Computed values

NaCrSi₂O₆ pyroxene
functional: r2SCAN+U
electron mass 4° off the a-axis: 2.1 mₑ
electron mass parallel to the b-axis: 2.7 mₑ
electron m* at 4° relative to the a–b plane normal: 9.2 mₑ

tetragonal YMgRh₄Al₂ [P4/mmm]
functional: r2SCAN
K0: 160 GPa

tetragonal Ba₂MnNbO₆ [I4/mmm]
functional: r2SCAN+U
heat of formation: -3.01 eV/atom

tetragonal NaAcTe₂O₈ [I-4]
functional: r2SCAN
heat of formation: -1.78 eV/atom

orthorhombic Sc₅HfGa₆ [Immm]
functional: r2SCAN
DOS at EF with SOC: 0.44 per eV per atom

orthorhombic GeSi [Pmma]
functional: r2SCAN
me*[100]: 0.28 mₑ
me* along c: 0.32 mₑ
electron mass parallel to the b-axis: 0.65 mₑ

orthorhombic HgZn₃Se₄ [Pmn2₁]
functional: r2SCAN+rVV10
density-of-states mass of conduction electrons: 0.10 mₑ
electron effective density of states (Nc) at 300 K: 8.1e+17 per cm³
energy distance from the lowest conduction band to the next: 0.95 eV
hole effective mass mh*: 0.84 mₑ
valence-band density-of-states effective mass: 1.0 mₑ
valence-band effective DOS at 300 K: 2.6e+19 per cm³

monoclinic Ca₂GeAs₂ [P2₁/c]
functional: r2SCAN
electron effective mass at 9° from the c axis: 0.25 mₑ
electron mass parallel to the b-axis: 0.54 mₑ
electron mass in a direction 9° away from the perpendicular to the b–c plane: 2.2 mₑ

cubic K₂LaReO₆ [Fm-3m]
functional: r2SCAN
theoretical energy gap: 2.00 eV

monoclinic Ba₃Au₄Bi₂ [C2/m]
functional: r2SCAN+rVV10
number of electrons in occupied 6p states per Bi atom: 4.3
EF-referenced center of mass of the occupied Bi 6p partial DOS: -1.98 eV

C13H14Br2Ti [C2/c]
functional: HSE06
theoretical energy gap: 2.76 eV

monoclinic GdY₃(PO₄)₄ [Cm]
functional: r2SCAN
avg. Bader vol. (Gd): 13.5 Å³
avg. Bader vol. (Y): 11.8 Å³
avg. Bader vol. (P): 2.7 Å³
avg. Bader vol. (O): 14.4 Å³